Simulation summary

Crystal & Case & Functional & Remark & Result \\
\hline
In-Ga-Zn oxide (amorphous, 3:1:1 metal atomic ratio) & Zn atom (bonded to 4 O at 1.90 to 2.14 Å), defect-free, melt-quenched sample 4 & LAK on r²SCAN geometries & such values missed their lab check; a learned potential made the glass & quadrupole coupling C_Q of ⁶⁷Zn 26.7 MHz \\
Ru(CH3C(O)CC(CH3)O)(acac)2 adsorbed on Ru/Si-terminated CsCl-type RuSi(110) & acac: acetylacetonate & optB88-vdW//rev-vdW-DF2 & the same calculation in rev-vdW-DF2 missed its lab check & formation energy (against Ru(s), CH4(g), H2O(g) and H2(g)) 14.00 eV \\
Ca + Cu system (two neutral atoms in free space) & lowest electronic state found, relative to the separated-atom limit & scalar-relativistic CCSD(T) & not checked against measurements & interaction energy (0.6 Å apart) 564.3 eV; interaction energy (0.7 Å apart) 312.4 eV; interaction energy (0.8 Å apart) 185.4 eV; interaction energy (0.9 Å apart) 115.7 eV; interaction energy (1 Å apart) 73.92 eV; interaction energy (1.1 Å apart) 47.36 eV \\
aqueous reaction H2O2 + H10OSi5 (SMILES O[SiH]1[SiH2][SiH2][SiH2][SiH2]1) → H2O + H10O2Si5 (SMILES O[SiH]1O[SiH2][SiH2][SiH2][SiH2]1) & purely implicit solvation in pure water, undissociated molecules at 1 M & ωB97M-V/C-PCM//B3LYP-D4 & checked against only a few measurements & Gibbs energy of reaction at 25 °C -526.8 kJ/mol \\